BiNOF6 in P-1 was studied in r2SCAN+rVV10, where its bulk modulus equals 22 GPa.
PtCa3P2 in Pnma was studied in r2SCAN, where its volume equals 22.7 Å³/atom.